ordered SrMgZn₀.₅Hg₁.₅Si₂ (space group Cm)
functional: r2SCAN
mass per unit volume: 6.294 g/cm^3
average nearest-neighbor distance: 2.702 angstrom
lattice parameter a: 17.63 angstrom
lattice parameter b: 4.356 angstrom
c-axis lattice parameter: 7.617 angstrom
conventional unit-cell parameter β: 115.2 deg

Ga₂B₂P₃Sb (space group R3m), +4.5% biaxial strain in (0001), no Poisson relaxation
functional: r2SCAN
CBM effective mass: 0.17 m0

ordered PbI₁.₅Br₀.₅ (space group P-3m1)
functional: PET-MAD-S 1.6 (machine-learned potential)
cell volume per atom: 36.7 Å³ per atom

Ba3Mg4Zn2Sb6 (space group P31m)
functional: HSE06
CBM effective mass: 0.30 m0

indium tin bismuth antimonide (In₄Sn₄Bi₃Sb) (space group P-43m), P = 1 GPa
functional: MS-B86bl
remark: doubtful
density of states within about 0.4 eV of the Fermi energy: 0.322 states/eV per atom

indium tantalum oxide (In₄Ta₂O₁₁) (space group P-1)
functional: M05
calculated band gap Eg: 4.18 eV

Bi₂Ge₂S₇ (space group C2/m)
functional: HSE06
calculated band gap Eg: 1.16 eV

vanadium iridium nickel silicide (V₂IrNi₂Si₄) (space group P3m1), -1% uniaxial deformation along [0001]
functional: SevenNet-l3i5 (machine-learned potential)
energy relative to the unstrained structure: 0.365 meV per atom
uniaxial tensile stress (negative in compression): -0.848 GPa

AlB2-type TaB2 (space group P6/mmm)
functional: AM05
density of states within about 0.2 eV of the Fermi energy: 0.332 states/eV per atom
average electron speed at the Fermi level: 8.762 10⁵ m/s

Ta5Cu (space group C2/m), on the lattice of Mo5Cu
functional: HSE06
density of states within about 0.2 eV of the Fermi energy: 0.661 states/eV per atom

sodium barium cadmium antimonide (NaBaCdSb) (space group P4/nmm)
functional: PET-OMat-S (machine-learned potential)
softest optical mode frequency at q = 0 (negative if unstable): 17.77 cm⁻¹

C10H6As4O4 (space group Fmmm), +2.4% biaxial strain in the (001) plane
functional: rVV10
cell volume per atom: 15.5 Å³ per atom

B1-molybdenum mononitride
functional: PBEsol+DMFT
maximum long-time d-shell magnetic moment in the paramagnetic phase: 0.216 Bohr magnetons
maximum instantaneous local moment of a d shell: 1.711 Bohr magnetons
quasiparticle mass enhancement: 1.229

barium lanthanum titanium sulfide (BaLaTi₂S₅) (space group P4/mmm)
functional: PBEsol
compression modulus: 80 GPa

Nb₃Mo₂Cu₂ intermetallic (space group R3m), P = 4.5 GPa
functional: PET-OMAD-S (machine-learned potential)
cell volume per atom: 15.2 Å³ per atom

cesium cadmium indium chloride (CsCdInCl₆) (space group P312)
functional: HSE06
calculated lowest direct band-gap energy E_dir: 5.133 eV

C₂N₂O (space group Cmce)
functional: rVV10
CBM effective mass: 0.97 m0

Ag₃AsSe₄ (space group P-43m)
functional: PBEsol
remark: without LO-TO splitting
top zone-centre optical mode: 221 cm⁻¹

nickel palladium silicide (NiPd₅Si₃) (space group I-4m2)
functional: PBEsol
softest optical mode frequency at q = 0 (negative if unstable): 80.99 cm⁻¹

barium germanide (BaGe₅) (space group P6/mmm)
functional: r2SCAN
calculated band gap Eg: 0.00 eV

Al₃B₂Sb₅ (space group I-4m2), -4.5% biaxial strain in (001), no Poisson relaxation
functional: HSE06
calculated band gap Eg: 0.68 eV

lead cadmium selenide (PbCdSe₂) (space group P6₃mc), -3% uniaxial deformation along [11-20]
functional: PET-OMAD-S (machine-learned potential)
cell volume per atom: 29.2 Å³ per atom

zirconium vanadium nitride (Zr₂VN₃) (space group Immm), +1% uniaxial deformation along [100]
functional: LDA
density of states within about 0.2 eV of the Fermi energy: 0.583 states/eV per atom
largest single-site spin moment (m_max): 0.001 Bohr magnetons
spin polarisation of the electronic states near the Fermi level: 29.94 %

YFeCd₅ intermetallic (space group P4/mmm)
functional: PBEsol
remark: not the ground state
compression modulus: 68 GPa